GaN, (H$_\text{i}$–N$_\text{i}$) defect complex, charge +1, spin 1/2, about C1 symmetry, nucleus: Ga with 4 N at 1.89 to 1.97 Å, 2.74 Å from the atom with the most spin
functional: DD-PBE0 on HSE06 geometries
⁶⁹Ga quadrupole coupling constant: 45.5 MHz
spin-up minus spin-down electron count in the atom's Voronoi cell: 0.022 electrons